Q: What does PBE give for In2Ga6P6AsSb [Cm]?
A: The In8P6AsSb–Ga8P6AsSb mixing energy (Cm endmembers as reference) is 20.52 meV per atom.

Task: estimate the r2SCAN result for neutral Vac_Rb in cubic CsRbTeBr6 [#216] (36-atom cell).
Answer: total spin magnetic moment of the cell 0.999 μB and largest local spin magnetic moment μ_spin 0.030 μB

Task: estimate the PET-OMat-S (machine-learned potential) result for Pb_Ga in tetragonal ordered In0.5Ga0.5N [#122] (1 in 8).
Answer: energy of substitution 3.06 eV

Q: What does LDA give for a sheet of Cr4SO3Br4?
A: The total magnetic moment per atom is 1.00 μB per atom.

Q: What does PBE give for orthorhombic KFe2S3 [#63] (remark: doubtful)?
A: The N(E) within ~0.4 eV of E_F is 0.596 states/eV per atom.

Q: What does MACE-MPA-0+D3(BJ) (machine-learned potential) give for orthorhombic ordered In0.8Ga0.2Sb [#44]?
A: The average volume per atom is 33.4 Å3/atom.

Q: What does PBEsol give for rhombohedral Cd2AsCl [#160]?
A: The formation enthalpy is -0.33 eV atom⁻¹.

Task: estimate the r²SCAN+rVV10 result for a (11-20)-oriented rhombohedral Y2ScGaN4 surface [#160] (6.6 Å film).
Answer: valence band maximum below the vacuum level 3.48 eV

Q: What does PET-OMAD-S (machine-learned potential) give for vanadium at the hafnium position in hexagonal hafnium diboride (1 in 8)?
A: The energy of substitution is 1.25 eV.

Task: estimate the r2SCAN result for a (010)-oriented orthorhombic HfWO4 surface [#65] (10.4 Å film).
Answer: workfunction 3.02 eV

Q: What does PET-MAD-S 1.6 (machine-learned potential) give for monoclinic ordered Zr0.2Ti0.8N [#12]?
A: The formation enthalpy is -1.96 eV atom⁻¹.

Q: What does PET-OMat-S+D3(BJ) (machine-learned potential) give for the (110) surface of HfSiO4 [I41/amd] (11.7 Å film)?
A: The E_surf is 1.57 J/m^2.